DFT results

superlattice of alternating (001) layers of anatase TiO2 and SiO2, 2 + 2 cation planes per period, cell relaxed to zero stress, P21/m
functional: GGA-PBEsol
remark: not checked against measurements
lowest zone-center optical phonon frequency of the 24-atom cell without LO-TO splitting: 127 cm^-1
highest zone-centre optical phonon frequency in the 24-atom cell without LO-TO splitting: 880 cm^-1

β-Si3N4, Si self-interstitial, net magnetization 1 μB (q = +1), 0 μB (q = 0)
functional: HISS
remark: the spin is unsure; such values missed their lab check
vertical transition energy for radiative electron capture, initial charge state +1: 1.69 eV
E_abs for electron photoemission to the conduction band from q = 0 (vertical): 3.71 eV
E_em for hole capture at q = 0 (vertical, if radiative): 2.92 eV
vertical photoionisation energy for hole release from charge state +1: 4.94 eV

free-standing (101) slab of polar orthorhombic (Pca21) Hf0.5Zr0.5O2 with 6 cation layers, spontaneous polarization along c, Hf/Zr/Hf/Zr plane sequence, 3 H2O/37 Å² adsorbed on each face, 1 H⁺/37 Å² shifted from the + face to the − face
functional: r²SCAN+rVV10
remark: not checked against measurements; sensitive to the arrangement of H; the k-mesh can miss a band edge
ionization energy I at the face with positive polarization charge: 6.86 eV
ionisation energy at the polarisation's negative face: 5.60 eV
electron affinity of the positive polar surface: 2.30 eV
electron affinity of the negative polar surface: 1.04 eV
computed band-gap energy (counting any surface states): 4.6 eV

a free-standing (111) film of 2 cation layers cut from polar orthorhombic (Pca21) ZrO2, polar axis c, 1×2 cell, with 1 × (O²⁻ added on the positive face and O²⁻ taken off on the negative face) per 92 Å² cell, faces named by its polarization as cut
functional: r²SCAN+rVV10
remark: not checked against measurements; the film left that phase as it relaxed, and what it became depends on the search; the k-mesh can miss a band edge
ionization energy I at the face with positive polarization charge: 7.13 eV
ionisation energy at the polarisation's negative face: 7.09 eV
electron affinity of the positive polar surface: 2.82 eV
electron affinity of the negative polar surface: 2.79 eV
computed band-gap energy (counting any surface states): 4.3 eV

a single Mo adatom on Cu(100) with Co in a quarter of its top layer
functional: transition-state theory on PBEsol
remark: not checked against measurements; a lower route may have been missed; functionals disagree on its spin; the added element's arrangement is assumed
site-to-site jump frequency per path along the easiest direction at 25 °C: 2.7e-16 s⁻¹
site-to-site jump frequency per path along the easiest direction at 100 °C: 1.4e-10 s⁻¹
site-to-site jump frequency per path along the easiest direction at 250 °C: 0.00043 s⁻¹
site-to-site jump frequency per path along the easiest direction at 400 °C: 1.7 s⁻¹

amorphous 2:3:1 indium-gallium-zinc oxide, In atom (neighbours O at 2.08, 2.11, 2.12, 2.13 and 2.20 Å; nearest metal Zn at 3.06 Å; 3.22 Å from the defect) at an O vacancy (charge +1; the missing O was bonded to 1 In and 2 Ga; nearest metals Ga at 1.9 Å, In at 2.6 Å, Ga at 2.8 Å, In at 3.2 Å and Ga at 3.5 Å)
functional: LAK on r²SCAN geometries
remark: a learned potential made the glass; it may ionize in a larger cell; this form is never the stable one in HSE06
spin-up minus spin-down s-electron count in the atomic PAW sphere: 0.004 electrons
p spin population ρ_p inside the atom's PAW sphere: -0.001 electrons
d spin density integrated over the atom's PAW sphere: 0.000 electrons

a free-standing (110) film of 10 cation layers cut from rock salt (Fm-3m) MgO, 2×2 cell, with 1 NH3 taken up on each face per 50 Å² cell
functional: r²SCAN+rVV10
remark: not checked against measurements; sensitive to the arrangement of H
magnitude of the vacuum-level step across the film: 0.00 eV
Δ(E_vac − E_VBM) relative to the bare film (bulk VBM, mean of the two faces): -0.05 eV

an isolated pair of neutral Zr and Sn atoms, lowest electronic state found, spin-unrestricted
functional: scalar-relativistic r²SCAN
⟨S²⟩ value at R = 0.3 Å: 6.01
⟨S²⟩ value at R = 0.35 Å: 6.01
⟨S²⟩ value at R = 0.4 Å: 2.01
⟨S²⟩ value at R = 0.45 Å: 1.25
⟨S²⟩ value at R = 0.5 Å: 12.02
⟨S²⟩ value at R = 0.6 Å: 2.02

a-SiO2 with a surface OH coverage of 4.1 per nm², reaction [C2H3O2]* + Ru(C6H6)(chd) → [C2H3O2]Ru(C6H6)* + chd (Ru(C6H6)(chd) = (benzene)(1,3-cyclohexadiene)ruthenium) at a full inhibitor layer of acetic acid (bound by AcOH + OH* → C2H3O2* + H2O; 3.4 per nm²), less one molecule per cell,, 1.45 nm² supercell, gas pressure 10 Pa
functional: transition-state theory on r²SCAN+rVV10
remark: not checked against measurements; from a constrained structure, not a true saddle; one patch of a glass that a learned potential made; other bonds change too; the constraint may raise the top; the slab has a lower form; the true top may be higher; with estimated vibrations
lg(r_net / s⁻¹) per site, competing pathways excluded, T = 150 °C: -30.2
lg(r_net / s⁻¹) per site, competing pathways excluded, T = 250 °C: -24.7
lg(r_net / s⁻¹) per site, competing pathways excluded, T = 350 °C: -21.0

amorphous indium-zinc oxide (1:1 In:Zn), O atom (bonded to 2 In and 1 Zn; 3.49 Å from the defect) at interstitial H (charge -1; as a hydroxyl; nearest metals In at 2.6 Å, In at 2.7 Å, In at 2.7 Å, Zn at 2.9 Å and Zn at 3.1 Å)
functional: r²SCAN
remark: such values missed their lab check; a learned potential made the glass; metals trap two of the electrons, and in HSE06 such forms are almost never as stable as charge +1; includes a lasting rearrangement of the glass; the sign means little, as η is near 1
¹⁷O quadrupole coupling C_Q (eQV_zz/h): -5.87 MHz
electric-field-gradient (EFG) asymmetry η: 0.90

cubic InAs (F-43m), ISF lying in the (111) plane
functional: r²SCAN
dilatation normal to the fault plane: 0.014 Å
fault-induced potential step ΔV (electron potential energy), crossing towards the cation face: 0.024 eV

amorphous 2:1:1 indium-gallium-zinc oxide, O atom (bonded to 3 In and 1 Zn; 3.37 Å from the defect) at interstitial H (charge -1; as H on metal; nearest metals In at 1.7 Å, Zn at 2.3 Å, Ga at 3.0 Å, In at 3.4 Å and In at 3.4 Å)
functional: HSE06 on r²SCAN geometries
remark: such values missed their lab check; a learned potential made the glass; usually not the lowest form at this charge
¹⁷O quadrupole coupling C_Q (eQV_zz/h): 3.50 MHz